First-principles data

Task: estimate the DFT (PBE) result for AlGaCu2O4 (space group P-3m1).
Answer: volume per atom 10.8 A^3/atom

Q: What does DFT (PBE) give for LuNaO2 (space group I4_1/amd)?
A: The a-axis length is 4.532 Å, the ρ_calc is 7.399 g/cc, the mean nearest-neighbour (NN) spacing is 2.237 Å, the shortest Lu–neighbor distance in the first coordination shell is 2.222 Å and the longest Lu bond length in the first coordination shell is 2.284 Å.

Q: What does PBE+D3(BJ) give for Mo2Se3Te (space group P3m1) (+0.5% (0001) biaxial strain) (remark: doubtful)?
A: The εs is 16.4.

Q: What does DFT-LDA give for Ta5W3 (space group P2/m) (fixed W3Mo5 cell)?
A: The density of states within about 0.2 eV of the Fermi energy is 0.694 states/eV per atom.